## Zn5CdTe6 (P31m, #157)
GW (G₀W₀@r²SCAN) results
calculated bandgap: 2.29 eV

## BaGa2SeSTe2 (Ama2, #40)
DFT (PBEsol) results
remark: doubtful
total (electronic + ionic) dielectric constant: 12.0

## NbTe2Br2 (P-1, #2), on the lattice of NbSe2Br2
HSE06+D3(BJ) results
frequency of the lowest Γ-point optical mode (negative values denote imaginary frequencies): 73.46 cm^-1

## CaAg2In (Fm-3m)
DFT (r2SCAN) results
V/N: 21.5 Å^3/atom

## wolframite indium orthoniobate
DFT (r2SCAN) results
Debye temperature ΘD from the average sound velocity: 483.0 K

## FeIr5 (Cmmm, #65)
TPSS results
average DOS within approximately ±0.4 eV of the Fermi level: 1.047 states/eV per atom
highest spin moment of any atom: 2.632 Bohr magnetons

## Fr2WOCl5 (I4mm)
PET-MAD-S 1.6 (machine-learned potential) results
remark: without LO-TO splitting
highest optical phonon frequency at Γ: 967 cm^-1

## nickel monoboride (Cmcm, #63), -3% uniaxial strain along [010]
DFT (PBEsol) results
average DOS within approximately ±0.2 eV of the Fermi level: 0.300 states/eV per atom
average Fermi velocity: 4.344 10⁵ m/s
total energy per atom referenced to zero strain: 9.152 meV/atom
tension-positive uniaxial stress: -12.95 GPa

## Ba2SrAu (P4/mmm, #123)
AM05 results
average DOS within approximately ±0.2 eV of the Fermi level: 1.009 states/eV per atom
average Fermi velocity: 3.190 10⁵ m/s

## CdAsP (I212121)
PET-OMAD-S (machine-learned potential) results
arithmetic mean of the Voigt and Reuss shear moduli: 22.36 GPa
Hill Young's modulus EH: 57.55 GPa
ν_VRH: 0.287
longitudinal sound velocity vl (polycrystalline): 3.788 km s⁻¹
polycrystalline shear wave velocity: 2.071 km s⁻¹
Debye temperature ΘD from the average sound velocity: 241.2 K

## Cd3ZnSeTe3 (R3m, #160)
DFT (r2SCAN) results
E_form: -0.60 eV/atom

## TaNi2In (Fm-3m, #225)
DFT (LDA) results
remark: without LO-TO splitting
highest optical phonon frequency at Γ: 202 cm^-1

## In5GaAs2Sb4 (C2, #5), +4.5% biaxial strain in the (001) plane, other dimensions held
DFT (PBEsol) results
frequency of the lowest Γ-point optical mode (negative values denote imaginary frequencies): 44.79 cm^-1

## Cd3Zn2S5 (I-4m2, #119)
PET-OMAD-S (machine-learned potential) results
V/N: 22.4 Å^3/atom

## InAlAsSb (Pmm2, #25), -1.2% uniaxial strain along [010]
DFT (r2SCAN) results
total energy per atom referenced to zero strain: 1.077 meV/atom
tension-positive uniaxial stress: -1.013 GPa

## NiAuTe (P4/nmm, #129)
DFT (r2SCAN) results
average DOS within approximately ±0.2 eV of the Fermi level: 0.480 states/eV per atom
Drude plasma energy ħω_p averaged over directions: 4.755 eV
basal-plane Drude plasma energy ħω_p: 4.793 eV
c-axis Drude plasma frequency: 4.676 eV
orientation-averaged ρλ product: 13.35 10⁻¹⁶ Ω m²
resistivity–mean free path product in the basal plane: 13.04 10⁻¹⁶ Ω m²